formula  space group  system  functional  remark  result
PtNi<sub>3</sub>O<sub>6</sub>  No. 146  +3% biaxial strain in the (0001) plane  MACE-MPA-0 (machine-learned potential)  -  energy relative to the unstrained structure 13.19 meV atom⁻¹; average in-plane stress (tensile positive) 6.856 GPa
Ag7Al  Fm-3m  -  DFT (r2SCAN)  -  density of electronic states g(E) within roughly 0.2 eV on either side of the Fermi level 0.211 states/eV per atom
Mn3N  P-6m2  -  DFT (LDA)  without LO-TO splitting  highest optical phonon frequency at Γ 625 1/cm
barium hexafluoroplumbate (BaPbF<sub>6</sub>)  No. 148  -  DFT-PBEsol  -  elastic constant C<sub>33</sub> 103.2 GPa; elastic constant C<sub>44</sub> 14.41 GPa; VRH Poisson's ratio 0.262; longitudinal acoustic velocity (polycrystalline average) 3.197 km s⁻¹; transverse sound velocity v<sub>t</sub> of the polycrystalline aggregate 1.815 km s⁻¹; elastic Debye temperature θ<sub>D</sub> 243.5 K